DFT results

- AgCa2Sn in Fm-3m, tin-119 Mössbauer spectra: r2SCAN chemical isomer shift of tin relative to SnO2 or CaSnO3 1.98 mm/s, quadrupole splitting (QS) at the Sn site 0.00 mm/s
- C14H14Cl2Sn in C2/c, tin-119 Mössbauer spectra: r2SCAN+rVV10 chemical isomer shift of tin relative to SnO2 or CaSnO3 1.77 mm/s, quadrupole splitting (QS) at the Sn site 3.31 mm/s, electric field gradient (EFG) Vzz at tin nuclei -39.4 ×10²¹ V/m², EFG asymmetry (Sn) 0.29
- Sr2HfSnO6 in Fm-3m, 119Sn Mössbauer spectrum: r2SCAN chemical isomer shift of tin relative to SnO2 or CaSnO3 -0.03 mm/s, quadrupole splitting (QS) at the Sn site 0.00 mm/s
- AgCl6SnY in P-31c, tin-119 Mössbauer spectra: r2SCAN+rVV10 chemical isomer shift of tin relative to SnO2 or CaSnO3 4.37 mm/s, quadrupole splitting (QS) at the Sn site -0.04 mm/s, electric field gradient (EFG) Vzz at tin nuclei 0.45 ×10²¹ V/m², EFG asymmetry (Sn) 0.00
- CrO2Sn in R-3m, tin-119 Mössbauer spectra: r2SCAN chemical isomer shift of tin relative to SnO2 or CaSnO3 2.70 mm/s, quadrupole splitting (QS) at the Sn site -1.53 mm/s, electric field gradient (EFG) Vzz at tin nuclei 18.5 ×10²¹ V/m², EFG asymmetry (Sn) 0.00
- FeLa3Sn in Pm-3m, tin-119 Mössbauer spectra: r2SCAN chemical isomer shift of tin relative to SnO2 or CaSnO3 1.80 mm/s, quadrupole splitting (QS) at the Sn site 0.00 mm/s
- SeSnSrTe in Pmm2, tin-119 Mössbauer spectra: r2SCAN+rVV10 chemical isomer shift of tin relative to SnO2 or CaSnO3 3.55 mm/s, quadrupole splitting (QS) at the Sn site 0.17 mm/s, electric field gradient (EFG) Vzz at tin nuclei -1.87 ×10²¹ V/m², EFG asymmetry (Sn) 0.85
- Ag4Se4Sn in Cmcm, tin-119 Mössbauer spectra: r2SCAN+rVV10 chemical isomer shift of tin relative to SnO2 or CaSnO3 1.77 mm/s, quadrupole splitting (QS) at the Sn site -0.18 mm/s, electric field gradient (EFG) Vzz at tin nuclei 1.96 ×10²¹ V/m², EFG asymmetry (Sn) 0.73
- Au7Cs4Sn2 in R-3m, tin-119 Mössbauer spectra: r2SCAN chemical isomer shift of tin relative to SnO2 or CaSnO3 1.84 mm/s, quadrupole splitting (QS) at the Sn site -0.59 mm/s, electric field gradient (EFG) Vzz at tin nuclei 7.17 ×10²¹ V/m², EFG asymmetry (Sn) 0.00
- BiHfSnO6 in P42nm, 119Sn Mössbauer spectrum: r2SCAN chemical isomer shift of tin relative to SnO2 or CaSnO3 0.10 mm/s, quadrupole splitting (QS) at the Sn site -0.53 mm/s, electric field gradient (EFG) Vzz at tin nuclei 6.21 ×10²¹ V/m², EFG asymmetry (Sn) 0.49
- CSnTiZr in P63mc, tin-119 Mössbauer spectra: r2SCAN chemical isomer shift of tin relative to SnO2 or CaSnO3 2.07 mm/s, quadrupole splitting (QS) at the Sn site 2.52 mm/s, electric field gradient (EFG) Vzz at tin nuclei -30.4 ×10²¹ V/m², EFG asymmetry (Sn) 0.00
- YSn2Bi in P4/mmm, 119Sn Mössbauer spectrum: r2SCAN+rVV10 chemical isomer shift of tin relative to SnO2 or CaSnO3 2.58 mm/s, quadrupole splitting (QS) at the Sn site -1.03 mm/s, electric field gradient (EFG) Vzz at tin nuclei 12.4 ×10²¹ V/m², EFG asymmetry (Sn) 0.00
- La3RhSn in Amm2, 119Sn Mössbauer spectrum: r2SCAN chemical isomer shift of tin relative to SnO2 or CaSnO3 1.86 mm/s, quadrupole splitting (QS) at the Sn site 0.23 mm/s, electric field gradient (EFG) Vzz at tin nuclei -2.63 ×10²¹ V/m², EFG asymmetry (Sn) 0.58
- dolomite-type B2O6SnSr in R-3, tin-119 Mössbauer spectra: r2SCAN chemical isomer shift of tin relative to SnO2 or CaSnO3 -0.06 mm/s, quadrupole splitting (QS) at the Sn site -0.01 mm/s, electric field gradient (EFG) Vzz at tin nuclei 0.061 ×10²¹ V/m², EFG asymmetry (Sn) 0.00
- Ca2SnGeSe4 in P2/m, 119Sn Mössbauer spectrum: r2SCAN+rVV10 chemical isomer shift of tin relative to SnO2 or CaSnO3 4.03 mm/s, quadrupole splitting (QS) at the Sn site -0.06 mm/s, electric field gradient (EFG) Vzz at tin nuclei 0.67 ×10²¹ V/m², EFG asymmetry (Sn) 0.02
- GaMgSn2 in Cmmm, tin-119 Mössbauer spectra: r2SCAN chemical isomer shift of tin relative to SnO2 or CaSnO3 2.61 mm/s, quadrupole splitting (QS) at the Sn site 0.91 mm/s, electric field gradient (EFG) Vzz at tin nuclei -10.8 ×10²¹ V/m², EFG asymmetry (Sn) 0.37